- CaAgCl4 (I4/mcm): SevenNet-l3i5 (machine-learned potential) min. optical phonon freq. at Γ (imag. as negative) 46.35 cm⁻¹
- NbCo4Ge3 (I4/mmm): PBEsol isotropic aggregate V_S 2.268 km s⁻¹, Debye characteristic temperature from elastic data 331.3 K
- BaCa2Sc4O9 (R-3m): PBEsol (remark: without LO-TO splitting) highest optical phonon frequency at Γ 759 cm⁻¹
- C6H4BrNO2 (P1), at 2 GPa: rVV10 effective mass of electrons 3.54 mₑ
- BaIrGa2 (Cmcm): SevenNet-0 (machine-learned potential) (remark: doubtful: it relaxed to a cell whose proportions differ from the given one's by over 8%) Voigt–Reuss–Hill shear modulus 14.99 GPa, Young's modulus E in the Hill approximation 41.60 GPa, polycrystalline Poisson's ratio ν (Hill average) 0.388, aggregate compressional wave velocity V_P 3.129 km s⁻¹, isotropic aggregate V_S 1.340 km s⁻¹, Debye characteristic temperature from elastic data 157.8 K
- Nb6Mg3Ag (Amm2): PET-OMat-S (machine-learned potential) formation energy per atom 0.11 eV per atom
- Sn9Ge3Si8 (C2), ε_[001] = -1%, uniaxial: r2SCAN ΔE vs. the undeformed cell 0.703 meV per atom, uniaxial stress (tension positive) -0.784 GPa
- Ti4PdCu (I422): revTPSS density of states N(E) averaged over approximately E_F ± 0.2 eV 1.423 states/eV per atom
- VNb5Sn2 (P-4m2), +1.6% equibiaxial strain in (100): r2SCAN (remark: doubtful: the cells may differ in a second way, such as a distortion that only some of them made, so their differences needn't come from the stated change) average nearest-neighbour interatomic distance 2.659 Å, min. Sn–1NN distance 2.915 Å, maximum distance from Sn to its first-shell neighbors 2.990 Å, lattice strain perpendicular to the (100) planes -1.516 %
- Z phase (NbCrN): PBEsol formation energy per atom -0.90 eV per atom
- titanium diselenide (R-3m), at 8 gigapascals: r2SCAN+rVV10 density of states N(E) averaged over approximately E_F ± 0.2 eV 0.293 states/eV per atom, average Fermi velocity 4.896 10⁵ m/s
- GaB2As3 (Imm2): HSE06 calculated direct gap E_g,dir 1.488 eV
- MgZr3Ir2NiZn2 (Amm2): HSE06 calculated band-gap energy 0.00 eV
- Rb3ReO4 (Imm2): PBEsol volume 21.8 Å3/atom
- Au (Fm-3m), -1.5% biaxial strain in the (111) plane: PET-OMAD-S (machine-learned potential) ΔE vs. the undeformed cell 3.164 meV per atom, average in-plane stress (σ_xx + σ_yy)/2 (tensile > 0) -2.165 GPa
- Ti2Ru7 (Fmmm), ε_[001] = +1%, uniaxial: HSE12s density of states N(E) averaged over approximately E_F ± 0.2 eV 0.803 states/eV per atom, ΔE vs. the undeformed cell 0.999 meV per atom, uniaxial stress (tension positive) 2.065 GPa